Computed values

ScMg2Se3F (space group P-6m2); WC; computed band-gap energy: 1.58 eV
WMo3SSe7, two-dimensional structure, isotropic in-plane strain of -2%; r²SCAN; direction-averaged hole mass mh (harmonic mean): 0.590 m_0; ΔE vs. the undeformed cell: 12.82 meV per atom; mean in-plane stress (σxx + σyy)/2 (negative in compression): -3.276 N/m